DFT results

vdW-DF-C09 run on 2H-SnS2 [P-3m1], Sb substituting for Sn, under -2.4% of biaxial strain in the (0001) plane, 1 in 9 (remark: doubtful: it includes the strain energy of another functional's geometry) finished: substitutional energy = 1.11 eV
HSE06@PBE run on wolframite-type ZnWO₄, (001) surface, 7.5 Å thick finished: ionization potential (IP) = 8.82 eV
PBEsol run on Pd₆GeSi₂ [P31m, #157], Al substitutional on Si (Al_Si), 1-in-6 replacement finished: average DOS within approximately ±0.4 eV of the Fermi level = 0.246 states/eV per atom
PET-MAD-S 1.6 (machine-learned potential) run on Al₄CoRu₃ [Im3̄m, #229] finished: B0 = 205 GPa